DFT results

Compound, Space group, Theory, Remark, Excess enthalpy over a mechanical mixture of P4/mmm CoNiGa2 and P4/mmm CoNiHg2 [meV per atom]
HgGaNiCo, "Pmmm, No. 47", r²SCAN+rVV10, doubtful: it includes the strain energy of another functional's geometry, 150.0